Compound; Symmetry; Case; Functional; Remark; Theoretical minimum direct band gap [eV]; measured
Bi2Se3; -; sheet; SCAN; -; 1.447; -
tetragonal SnO2; I4/mmm, #139; -; LDA; -; 1.413; SnO2 (tetragonal, P42/mnm): band gap = 3.6 eV
tetragonal Ba2ZrPbO6; P4/mmm, #123; +2.4% biaxial strain in the (001) plane, other dimensions held; HSE06@PBE; -; 1.973; -
orthorhombic SnSi2O6; C222, #21; on the lattice of GeSi2O6; PBE0; -; 5.971; -
orthorhombic TiSiO4; Cmmm, #65; +1.6% biaxial strain in the (001) plane; WC; -; 1.094; -
cubic Be4TeO7; F-43m, #216; -; revPBE+D3(BJ); -; 1.208; -
Mo2S3Se; P3m1; -1.5% uniaxial strain along [1-100]; GW (G₀W₀@LDA); doubtful; 2.016; -
tetragonal perovskite BaPbO3; -; -; LAK; -; 0.238; -
orthorhombic LiSi2N3; Cmc2_1, #36; +3.38% shear strain between [100] and [001]; PBE+D3(BJ); -; 5.592; -
rhombohedral Ag2TaNbO6; R3, #146; +4.5% biaxial strain in the (0001) plane, other dimensions held; HSE06@PBE; -; 3.688; -
orthorhombic Al2AsSb; C222, #21; -3% uniaxial strain along [100]; HSE06@PBE; -; 1.690; -
CdBr2; -; ultrathin sheet, on the lattice of CdCl2; LDA; -; 3.311; -